We ran TASK on r2SCAN geometries on β-phase Ga2O3 (C2/m) doped on Ga sites to Hf/(Hf + Ga) = 2.5 at.% (9.5×10²⁰ Hf atoms/cm³) (charge-neutral periodic doping, site bonded to 6 oxygen atoms, cell fixed to the undoped r2SCAN lattice, no spin-orbit interaction) (remark: not checked against measurements) and found that its mean energy of the Hf d level in the conduction band (above the valence band edge) is 6.70 eV, its bottom of the Hf d level in the conduction band (above the valence band edge) is 6.27 eV, its top of the Hf d level in the conduction band (above the valence band edge) is 7.10 eV, its filling of the Hf d level in the conduction band is 0.0 % and its share on Hf of the Hf d level in the conduction band is 52 %.
When β-Ga2O3 (C2/m) with Hf on 1.67% of the Ga sites (6.3×10²⁰ cm⁻³) (periodic array of neutral dopants, site beside 6 O, at the undoped r2SCAN lattice, no spin-orbit coupling) is calculated with r2SCAN (remark: not checked against measurements), the mean energy of the Hf d level in the conduction band (above the valence band edge) is 5.78 eV, the bottom of the Hf d level in the conduction band (above the valence band edge) is 5.33 eV, the top of the Hf d level in the conduction band (above the valence band edge) is 6.14 eV, the filling of the Hf d level in the conduction band is 0.0 % and the share on Hf of the Hf d level in the conduction band is 44 %.